First-principles data

Ga₄Se₃S (space group Cm, No. 8) (ordered Cm structure with 44% unlike-atom pairs) was studied in TM (remark: doubtful: it includes the strain energy of another functional's geometry), where its ΔH_f equals -0.59 eV/atom.